formula & case & functional & remark & result \\
\hline
amorphous indium gallium zinc oxide with an atomic ratio of In:Ga:Zn = 1:3:6 & O atom (bonded to 1 In, 1 Ga and 2 Zn; 2.79 Å from the defect) at interstitial H (charge -1; as H on metal; nearest metals Zn at 1.6 Å, Zn at 1.8 Å, Ga at 2.5 Å, Zn at 3.1 Å and In at 3.2 Å) & HSE06 on r2SCAN geometries & such values missed their lab check; a learned potential made the glass; usually not the lowest form at this charge & oxygen-17 quadrupolar coupling C_Q 1.60 MHz \\
InGaZnO4 in a low-density amorphous state at 4.75 g/cm³ & O atom (bonded to 1 In, 1 Ga and 1 Zn; 3.39 Å from the defect) at an O vacancy with one H 4.1 Å away (charge +1; as H on metal; the missing O was bonded to 2 Ga and 1 Zn; the metals nearest to the vacant site are Zn at 2.0 Å, Ga at 2.5 Å, Ga at 3.3 Å, In at 3.6 Å and In at 3.7 Å) & LAK on r2SCAN geometries & such values missed their lab check; a learned potential made the glass; includes a lasting rearrangement of the glass & oxygen-17 quadrupolar coupling C_Q 5.21 MHz \\
amorphous In-Ga oxide (In:Ga = 1:5) & O atom (bonded to 1 In and 2 Ga; 3.91 Å from the defect) at interstitial H (charge +1; as a hydroxyl; nearest metals Ga at 2.5 Å, In at 2.6 Å, Ga at 2.6 Å, Ga at 2.7 Å and In at 2.8 Å) & DFT (r2SCAN) & such values missed their lab check; a learned potential made the glass & oxygen-17 quadrupolar coupling C_Q 5.45 MHz; quadrupole asymmetry parameter η 0.40 \\
amorphous Ga2O3 & O atom (bonded to 3 Ga at 1.83 to 1.90 Å), defect-free quenched configuration #7 & HSE06 on r2SCAN geometries & such values missed their lab check; a learned potential made the glass & oxygen-17 quadrupolar coupling C_Q 4.55 MHz \\
gallium zinc oxide (amorphous, 1 Ga per 2 Zn) & O atom (bonded to 4 Zn; 2.68 Å from the defect) at an O vacancy holding one H (charge -1; as H on metal; the missing O was bonded to 1 Ga and 3 Zn; nearest metals Zn at 1.3 Å, Ga at 1.7 Å, Zn at 2.0 Å, Zn at 2.1 Å and Zn at 3.2 Å) & HSE06 on r2SCAN geometries & such values missed their lab check; a learned potential made the glass; it may ionize in a larger cell; metals trap two of the electrons, and in HSE06 such forms are almost never as stable as charge +1 & oxygen-17 quadrupolar coupling C_Q 3.37 MHz \\
amorphous indium gallium zinc oxide with an atomic ratio of In:Ga:Zn = 1:1:4 & O atom (bonded to 1 In, 1 Ga and 2 Zn; to 1 In, 1 Ga and 1 Zn without the defect; 3.20 Å from the defect) at an O vacancy holding one H (charge -1; as H on metal; the missing O was bonded to 1 In, 1 Ga and 2 Zn; nearest metals Ga at 1.9 Å, Zn at 2.1 Å, In at 2.4 Å, Zn at 2.6 Å and In at 3.3 Å) & HSE06 on r2SCAN geometries & such values missed their lab check; a learned potential made the glass; it may ionize in a larger cell; metals trap two of the electrons, and in HSE06 such forms are almost never as stable as charge +1; the sign means little, as η is near 1 & oxygen-17 quadrupolar coupling C_Q -3.55 MHz \\
amorphous Ga-Zn oxide (Ga:Zn = 5:1) & O atom (bonded to 3 Ga at 1.86 to 1.98 Å), defect-free, quenched sample 3 & HSE06 on r2SCAN geometries & such values missed their lab check; a learned potential made the glass; the sign means little, as η is near 1 & oxygen-17 quadrupolar coupling C_Q 5.14 MHz \\
gallium zinc oxide (amorphous, 1 Ga per 1 Zn) & O atom (bonded to 1 Ga and 3 Zn; 3.09 Å from the defect) at an O vacancy holding one H (charge +1; as H on metal; the missing O was bonded to 1 Ga and 2 Zn; nearest metals Zn at 1.6 Å, Zn at 1.9 Å, Ga at 2.8 Å, Ga at 3.2 Å and Ga at 3.4 Å) & LAK on r2SCAN geometries & such values missed their lab check; a learned potential made the glass; includes a lasting rearrangement of the glass & oxygen-17 quadrupolar coupling C_Q -2.37 MHz \\